DFT results

Q: What does PBEsol give for tetragonal UPS (P4/nmm)?
A: The elastic tensor component C<sub>13</sub> is 55.91 GPa, the elastic tensor component C<sub>33</sub> is 184.5 GPa, the elastic tensor component C<sub>44</sub> is 69.75 GPa, the maximum site-projected spin moment is 1.662 Bohr magnetons, the Hill-averaged Poisson ratio is 0.252 and the polycrystalline longitudinal sound velocity is 4.719 km/s.
Experiment gives it an ordered moment of 1.6 μB (ZrSiS type, for U).

Q: What does r2SCAN give for tetragonal MnTa<sub>2</sub> (I4/mmm)?
A: The elastic tensor component C<sub>13</sub> is 158.1 GPa, the elastic tensor component C<sub>33</sub> is 378.0 GPa, the elastic tensor component C<sub>44</sub> is 103.5 GPa, the Hill-averaged Poisson ratio is 0.296, the polycrystalline longitudinal sound velocity is 5.080 km/s and the S-wave velocity of the polycrystalline material is 2.737 km/s.

Q: What does SG4 give for KVSe2 (P63/mmc)?
A: The elastic tensor component C<sub>13</sub> is 27.79 GPa, the elastic tensor component C<sub>33</sub> is 139.7 GPa, the elastic tensor component C<sub>44</sub> is 39.22 GPa, the Hill-averaged Poisson ratio is 0.228, the polycrystalline longitudinal sound velocity is 4.820 km/s and the S-wave velocity of the polycrystalline material is 2.861 km/s.

Q: What does PBEsol give for tetragonal Al<sub>5</sub>PAs<sub>2</sub>Sb<sub>2</sub> (I-4m2)?
A: The elastic tensor component C<sub>13</sub> is 49.70 GPa, the elastic tensor component C<sub>33</sub> is 96.57 GPa, the elastic tensor component C<sub>44</sub> is 44.65 GPa, the Hill-averaged Poisson ratio is 0.273, the H<sub>V</sub> (empirical estimate) is 5.313 GPa and the polycrystalline longitudinal sound velocity is 5.487 km/s.

Task: estimate the PBEsol result for Hf2TiRu (P4/mmm).
Answer: elastic tensor component C<sub>13</sub> 104.8 GPa, elastic tensor component C<sub>33</sub> 193.7 GPa, elastic tensor component C<sub>44</sub> 72.56 GPa, Hill-averaged Poisson ratio 0.301, polycrystalline longitudinal sound velocity 4.469 km/s and S-wave velocity of the polycrystalline material 2.384 km/s

Task: estimate the BEEF-vdW result for tetragonal SnGeSi<sub>4</sub>N<sub>8</sub> (I-4).
Answer: elastic tensor component C<sub>13</sub> 167.1 GPa, elastic tensor component C<sub>33</sub> 276.3 GPa, elastic tensor component C<sub>44</sub> 160.3 GPa, Hill-averaged Poisson ratio 0.270, H<sub>V</sub> (empirical estimate) 17.45 GPa and polycrystalline longitudinal sound velocity 9.003 km/s

Task: estimate the rVV10 result for W3VS6Se2 (P3m1).
Answer: elastic tensor component C<sub>13</sub> 12.77 GPa, elastic tensor component C<sub>33</sub> 56.85 GPa, elastic tensor component C<sub>44</sub> 12.37 GPa, maximum site-projected spin moment 0.716 Bohr magnetons and Hill-averaged Poisson ratio 0.246

Task: estimate the r2SCAN result for ZrFeNi6 (P4/mmm).
Answer: elastic tensor component C<sub>13</sub> 156.6 GPa, elastic tensor component C<sub>33</sub> 277.3 GPa, elastic tensor component C<sub>44</sub> 119.5 GPa, maximum site-projected spin moment 3.358 Bohr magnetons, Hill-averaged Poisson ratio 0.304 and polycrystalline longitudinal sound velocity 5.980 km/s